## Cs2As2P in Fmmm, #69
rSCAN results
remark: doubtful: it includes the strain energy of another functional's geometry
energy relative to the composition-weighted average of Cs2As3 and Cs2P3 in their Fmmm forms: 19.78 meV atom⁻¹

## RbO4Br in Pnma, (100) surface, 4.7 Å film
N12-SX results
electron affinity χ: 2.7 eV

## RuRhNiAl3 in P4mm, #99, substitutional gallium impurity at the aluminum site (next to 6 Al, 4 Ni and 4 Ru), 1 in every 12 substituted
r2SCAN+rVV10 results
near-Fermi-level density of states (DOS, window half-width ≈ 0.4 eV): 0.297 states/eV per atom

## Mg2Cd4Zn2PTe7 in Cm, #8, long dopant–dopant distance
PET-OMat-S (machine-learned potential) results
E(pair) − E(isolated defects): 0.715 eV

## Ra2LaOsO6 in Fm-3m, neutral Ra vacancy, 30-atom cell, from the pure elements
hybrid DFT (HSE06) results
remark: not the ground state; doubtful: it includes the strain energy of another functional's geometry
defect formation energy: 6.4 eV

## In2SnSe in I-42d, (110) surface, 6.7 Å film
hybrid DFT (HSE06) results
calculated minimum vertical band gap: 0.648 eV

## MgLaNi2Ga2 in P-3m1, #164, neutral missing magnesium atom, 24-atom simulation cell, with respect to the elemental phases
SevenNet-0 (machine-learned potential) results
defect formation energy: 1.5 eV

## TaW in P4/nmm, #129, substitutional lead impurity at the tantalum site, 1 in every 16 substituted
hybrid DFT (HSE06) results
near-Fermi-level density of states (DOS, window half-width ≈ 0.4 eV): 0.565 states/eV per atom

## BaAu2 in I41/amd, #141, (110) face, 6.3 Å thin film
DFT (r2SCAN) results
surface energy per unit area: 0.5 J m⁻²

## ZrTaSn2Se8 in P2/m, #10, two-dimensional structure, 1 layer thick
HSE12 results
calculated VBM–CBM gap: 0.0 eV

## Hf2Pt2S3Se5, substitutional tellurium impurity at the sulfur site (site 1 of 3) in a sheet, 1 in every 9 substituted
HSEsol results
electron affinity χ: 4.8 eV

## TiTaMo2Co12 in P-6m2, #187
hybrid DFT (HSE06) results
near-Fermi-level density of states (DOS, window half-width ≈ 0.4 eV): 0.483 states/eV per atom